| crystal | space group | functional | result |
|---|---|---|---|
| ruarsite (RuAsS) | P21/c | r²SCAN shifted to the HSE06 gap | calculated offset of the absorption onset above the band gap 0.40 eV; absorption threshold for vertical transitions at α = 10 μm⁻¹ 2.05 eV; optical absorption coefficient for vertical transitions at a wavelength of 589 nm 13 per μm; η_max of an ideal 0.5 μm thick solar cell (direct transitions only) 18.1 % |
| CeCuS2 | #14 | r²SCAN shifted to the HSE06 gap | calculated offset of the absorption onset above the band gap 0.01 eV; absorption threshold for vertical transitions at α = 10 μm⁻¹ 2.28 eV; optical absorption coefficient for vertical transitions at a wavelength of 589 nm 1.1 per μm; η_max of an ideal 0.5 μm thick solar cell (direct transitions only) 19.8 % |
| YVRh2Bi2 | Pmn21 | r²SCAN shifted to the HSE06 gap | calculated offset of the absorption onset above the band gap 0.50 eV; absorption threshold for vertical transitions at α = 10 μm⁻¹ 1.57 eV; optical absorption coefficient for vertical transitions at a wavelength of 589 nm 67 per μm; η_max of an ideal 0.5 μm thick solar cell (direct transitions only) 19.9 % |
| BaCu2S2 | Pnma | r²SCAN shifted to the HSE06 gap | calculated offset of the absorption onset above the band gap 0.12 eV; absorption threshold for vertical transitions at α = 10 μm⁻¹ 2.91 eV; optical absorption coefficient for vertical transitions at a wavelength of 589 nm 0.39 per μm; η_max of an ideal 0.5 μm thick solar cell (direct transitions only) 18.3 % |
| La2MgNbO6 | #14 | r²SCAN shifted to the HSE06 gap | calculated offset of the absorption onset above the band gap 0.06 eV; absorption threshold for vertical transitions at α = 10 μm⁻¹ 1.89 eV; optical absorption coefficient for vertical transitions at a wavelength of 589 nm 12 per μm; η_max of an ideal 0.5 μm thick solar cell (direct transitions only) 19.1 % |
| Y2CrVO8 | F222 | r²SCAN+U shifted to the HSE06 gap | calculated offset of the absorption onset above the band gap 0.34 eV; absorption threshold for vertical transitions at α = 10 μm⁻¹ 4.63 eV; optical absorption coefficient for vertical transitions at a wavelength of 589 nm 0.00 per μm; η_max of an ideal 0.5 μm thick solar cell (direct transitions only) 5.5 % |
| RbScSiSe4 | #11 | r²SCAN+rVV10 shifted to the HSE06 gap | calculated offset of the absorption onset above the band gap 0.30 eV; absorption threshold for vertical transitions at α = 10 μm⁻¹ 3.40 eV; optical absorption coefficient for vertical transitions at a wavelength of 589 nm 0.00 per μm; η_max of an ideal 0.5 μm thick solar cell (direct transitions only) 9.6 % |
| Sr3FeMoO7 | I4mm | r²SCAN+U shifted to the HSE06 gap | calculated offset of the absorption onset above the band gap 0.93 eV; absorption threshold for vertical transitions at α = 10 μm⁻¹ 2.91 eV; optical absorption coefficient for vertical transitions at a wavelength of 589 nm 0.19 per μm; η_max of an ideal 0.5 μm thick solar cell (direct transitions only) 9.6 % |
| Pb2NiPuO8 | Cmmm | r²SCAN+U shifted to the HSE06 gap | calculated offset of the absorption onset above the band gap 0.60 eV; absorption threshold for vertical transitions at α = 10 μm⁻¹ 3.63 eV; optical absorption coefficient for vertical transitions at a wavelength of 589 nm 0.00 per μm; η_max of an ideal 0.5 μm thick solar cell (direct transitions only) 4.1 % |
| CsCmTe4 | #125 | r²SCAN+rVV10 shifted to the HSE06 gap | calculated offset of the absorption onset above the band gap 0.84 eV; absorption threshold for vertical transitions at α = 10 μm⁻¹ 1.84 eV; optical absorption coefficient for vertical transitions at a wavelength of 589 nm 19 per μm; η_max of an ideal 0.5 μm thick solar cell (direct transitions only) 13.4 % |
| YAuOSe | #67 | r²SCAN shifted to the HSE06 gap | calculated offset of the absorption onset above the band gap 0.69 eV; absorption threshold for vertical transitions at α = 10 μm⁻¹ 2.07 eV; η_max of an ideal 0.5 μm thick solar cell (direct transitions only) 18.3 % |
| Gd3RuO7 | #63 | r²SCAN shifted to the HSE06 gap | calculated offset of the absorption onset above the band gap 0.07 eV; absorption threshold for vertical transitions at α = 10 μm⁻¹ 2.83 eV; optical absorption coefficient for vertical transitions at a wavelength of 589 nm 0.00 per μm; η_max of an ideal 0.5 μm thick solar cell (direct transitions only) 13.6 % |
| CuS3Br | #53 | r²SCAN shifted to the HSE06 gap | calculated offset of the absorption onset above the band gap 0.25 eV; absorption threshold for vertical transitions at α = 10 μm⁻¹ 3.11 eV; optical absorption coefficient for vertical transitions at a wavelength of 589 nm 0.00 per μm; η_max of an ideal 0.5 μm thick solar cell (direct transitions only) 6.8 % |
| Cs2Bi2PaS6 | #12 | r²SCAN+rVV10 shifted to the HSE06 gap | calculated offset of the absorption onset above the band gap 0.19 eV; absorption threshold for vertical transitions at α = 10 μm⁻¹ 4.41 eV; optical absorption coefficient for vertical transitions at a wavelength of 589 nm 0.017 per μm; η_max of an ideal 0.5 μm thick solar cell (direct transitions only) 12.3 % |
| RbLi2PSe4 | #121 | r²SCAN+rVV10 shifted to the HSE06 gap | calculated offset of the absorption onset above the band gap 0.91 eV; absorption threshold for vertical transitions at α = 10 μm⁻¹ 4.07 eV; optical absorption coefficient for vertical transitions at a wavelength of 589 nm 0.00 per μm; η_max of an ideal 0.5 μm thick solar cell (direct transitions only) 3.2 % |
| Cs2V5O13 | #107 | r²SCAN+U shifted to the HSE06 gap | calculated offset of the absorption onset above the band gap 0.03 eV; absorption threshold for vertical transitions at α = 10 μm⁻¹ 2.75 eV; optical absorption coefficient for vertical transitions at a wavelength of 589 nm 0.00 per μm; η_max of an ideal 0.5 μm thick solar cell (direct transitions only) 9.1 % |
| BiAlSCl4 | #82 | r²SCAN shifted to the HSE06 gap with spin–orbit coupling | calculated offset of the absorption onset above the band gap 0.27 eV; absorption threshold for vertical transitions at α = 10 μm⁻¹ 3.52 eV; optical absorption coefficient for vertical transitions at a wavelength of 589 nm 0.00 per μm; η_max of an ideal 0.5 μm thick solar cell (direct transitions only) 5.9 % |
| LuCrO2 | #13 | r²SCAN+U shifted to the HSE06 gap | calculated offset of the absorption onset above the band gap 0.72 eV; absorption threshold for vertical transitions at α = 10 μm⁻¹ 1.18 eV; optical absorption coefficient for vertical transitions at a wavelength of 589 nm 39 per μm; η_max of an ideal 0.5 μm thick solar cell (direct transitions only) 6.9 % |
| Ba3BeZr6Cl18 | #167 | r²SCAN+rVV10 shifted to the HSE06 gap | calculated offset of the absorption onset above the band gap 0.04 eV; absorption threshold for vertical transitions at α = 10 μm⁻¹ 1.91 eV; optical absorption coefficient for vertical transitions at a wavelength of 589 nm 0.00 per μm; η_max of an ideal 0.5 μm thick solar cell (direct transitions only) 15.7 % |
| Cs2YbBrCl3 | #107 | r²SCAN shifted to the HSE06 gap with spin–orbit coupling | calculated offset of the absorption onset above the band gap 0.27 eV; absorption threshold for vertical transitions at α = 10 μm⁻¹ 3.51 eV; optical absorption coefficient for vertical transitions at a wavelength of 589 nm 0.00 per μm; η_max of an ideal 0.5 μm thick solar cell (direct transitions only) 9.9 % |
| TaOAt2 | #12 | r²SCAN+rVV10 shifted to the HSE06 gap | calculated offset of the absorption onset above the band gap 0.18 eV; absorption threshold for vertical transitions at α = 10 μm⁻¹ 2.62 eV; optical absorption coefficient for vertical transitions at a wavelength of 589 nm 7.6 per μm; η_max of an ideal 0.5 μm thick solar cell (direct transitions only) 26.1 % |
| AgAlGeTe4 | #82 | r²SCAN+rVV10 shifted to the HSE06 gap | calculated offset of the absorption onset above the band gap 0.68 eV; absorption threshold for vertical transitions at α = 10 μm⁻¹ 1.95 eV; optical absorption coefficient for vertical transitions at a wavelength of 589 nm 28 per μm; η_max of an ideal 0.5 μm thick solar cell (direct transitions only) 14.7 % |
| Zn2SnGeAs4 | #82 | r²SCAN shifted to the HSE06 gap | calculated offset of the absorption onset above the band gap 0.06 eV; absorption threshold for vertical transitions at α = 10 μm⁻¹ 2.04 eV; optical absorption coefficient for vertical transitions at a wavelength of 589 nm 13 per μm; η_max of an ideal 0.5 μm thick solar cell (direct transitions only) 26.7 % |
| CuRuO(AsO4) | P-1 | r²SCAN shifted to the HSE06 gap | calculated offset of the absorption onset above the band gap 0.08 eV; absorption threshold for vertical transitions at α = 10 μm⁻¹ 1.64 eV; optical absorption coefficient for vertical transitions at a wavelength of 589 nm 12 per μm; η_max of an ideal 0.5 μm thick solar cell (direct transitions only) 29.3 % |